- ordered Sn$_{0.625}$Ge$_{0.375}$ in Cm, no. 8, Cm-ordered, unlike-pair fraction 38%: r²SCAN formation energy per atom 0.10 eV atom⁻¹
- LaBiSc2O6 in I-42m: GGA-PBE (remark: doubtful: it includes the strain energy of another functional's geometry) formation energy per atom -2.84 eV atom⁻¹
- ordered Hg$_{0.5}$Zn$_{0.5}$Se in R3m, no. 160: GGA-PBE crystallographic density D$_{x}$ 6.526 g/cm³, average distance from each atom to its closest neighbor 2.540 Å, a 4.228 Å, lattice constant c 20.90 Å, ⟨d⟩ from the Se site to its 4 NNs 2.601 Å
- AgLiTaNbO$_{6}$ in R3, no. 146: GGA-PBEsol crystallographic density D$_{x}$ 6.634 g/cm³, average distance from each atom to its closest neighbor 1.985 Å, a 5.305 Å, lattice constant c 14.93 Å, ⟨d⟩ from the Ag site to its 6 NNs 2.411 Å
- HfSi$_{3}$O$_{8}$ in C2/m, no. 12: GGA-PBEsol calculated band gap 3.39 eV
- HfNF in F$\bar{4}$3m, no. 216: r2SCAN+D3(BJ)-ATM average high-frequency dielectric constant 5.615
- Ba$_{2}$CeWS$_{6}$ in P4/mmm, no. 123: LDA calculated band gap 0.00 eV
- MgZnAs2O7 in C2, C2 order with 33% unlike pairs: GGA-PBEsol formation energy per atom -1.65 eV atom⁻¹